First-principles data

compound, symmetry, system, functional, result
Ga2LiAsS2, "I-4m2, tetragonal", -, DFT (r2SCAN), net magnetic moment 0.0 μB per atom
Fe3LaSrO7, "P21, monoclinic", -, hybrid DFT (HSE06), theoretical band gap 4.2 eV
ZrZn3S5, "Pmn21, orthorhombic", -, r2SCAN+rVV10, theoretical band gap 1.0 eV
Mn3SiSe5, "Pmn21, orthorhombic", -, r2SCAN+rVV10, largest atomic moment 4.38 μB; magnetisation 0.00 T; lead of parallel spins over the best other order -104 meV per magnetic atom
Ca2SnS4, Fd-3m, -, DFT (r2SCAN), electronic permittivity by r2SCAN 5.16
Ga2Th3S2, "R-3m, rhombohedral", -, DFT (r2SCAN), density 9.25 g/cm³; energy above competing phases 31 meV/atom; cohesive energy 5.65 eV/atom; states at Fermi level 0.54 per eV per atom
AuZnF3, "Pmn21, orthorhombic", -, DFT (r2SCAN), theoretical band gap 0.8 eV
BiCu3O4, P21/c, -, r2SCAN+rVV10, density 7.62 g/cm³; energy above competing phases 93 meV/atom; cohesive energy 4.13 eV/atom
Sc3FeCu2O7, "R3m, rhombohedral", -, r2SCAN+U, magnetisation with spins free to turn 0.00 T; net moment per magnetic atom with spins free to turn 0.00 μB
AlLiNaGe, "P-3m1, trigonal", -, DFT (r2SCAN), volume 19 Å³ per atom
Ge2Si3Se5, P-1, -, r2SCAN+rVV10, theoretical band gap 1.1 eV
ScLaC2, "C2/m, monoclinic", no spin, r2SCAN+rVV10, density 5.03 g/cm³; cohesive energy 6.35 eV/atom; states at Fermi level 0.185 per eV per atom